Computed values

H interstitial in amorphous Ga2O3, 180-atom supercell, sample 3; DFT (r2SCAN) (remark: a learned potential made the glass; the activation energy is too high, to judge by measurements); migration energy for long-range transport measured from the global-minimum site, charge state +1: 1.05 eV
interstitial H in non-crystalline In-Si oxide of metal ratio In:Si = 5:1, 155-atom supercell, sample 5; DD-PBE0 (remark: a learned potential made the glass; the activation energy is too high, to judge by measurements on In-Ga-Zn oxides); migration energy for long-range transport measured from the global-minimum site, charge state +1: 1.26 eV
interstitial H in amorphous In-Si oxide (In:Si = 14:1), 152-atom sample no. 3; HSE06 (relaxed in HSE06) (remark: a learned potential made the glass; the activation energy is too high, to judge by measurements on In-Ga-Zn oxides); migration energy for long-range transport measured from the global-minimum site, charge state +1: 1.25 eV
interstitial H in amorphous In-Ga-Sn oxide (In:Ga:Sn = 4:1:1), 155-atom sample no. 5; HISS (remark: a learned potential made the glass; the activation energy is too high, to judge by measurements on In-Ga-Zn oxides); migration energy for long-range transport measured from the global-minimum site, charge state +1: 1.42 eV
interstitial H in amorphous In-W oxide (In:W = 5:1), 165-atom sample no. 4; DFT (r2SCAN) (remark: a learned potential made the glass; the activation energy is too high, to judge by measurements on In-Ga-Zn oxides); migration energy for long-range transport measured from the global-minimum site, charge state +1: 1.29 eV
interstitial H in non-crystalline In-Mg oxide of metal ratio In:Mg = 5:1, 145-atom supercell, sample 5; HISS (remark: a learned potential made the glass; the activation energy is too high, to judge by measurements on In-Ga-Zn oxides); migration energy for long-range transport measured from the global-minimum site, charge state +1: 1.14 eV
interstitial H in amorphous In-Sn oxide (In:Sn = 9:1), mean over samples; hybrid DFT (HSE06) (remark: a learned potential made the glass; the activation energy is too high, to judge by measurements on In-Ga-Zn oxides); migration energy for long-range transport measured from the global-minimum site, charge state +1: 1.24 eV
hydrogen interstitial (H_i) in a-In-Al-Zn-O with In:Al:Zn = 3:1:2, 154-atom supercell, sample 3; DFT (r2SCAN) (remark: a learned potential made the glass; the activation energy is too high, to judge by measurements on In-Ga-Zn oxides); migration energy for long-range transport measured from the global-minimum site, charge state +1: 1.45 eV
hydrogen interstitial (H_i) in a-In-W-Zn-O with In:W:Zn = 3:1:2, 155-atom supercell, sample 5; DD-PBE0 (remark: a learned potential made the glass; the activation energy is too high, to judge by measurements on In-Ga-Zn oxides); migration energy for long-range transport measured from the global-minimum site, charge state +1: 1.27 eV
interstitial H in non-crystalline In-Ge oxide of metal ratio In:Ge = 5:1, 155-atom supercell, sample 2; HISS (remark: a learned potential made the glass; the activation energy is too high, to judge by measurements on In-Ga-Zn oxides; corrected for the glass's own relaxation); migration energy for long-range transport measured from the global-minimum site, charge state +1: 1.54 eV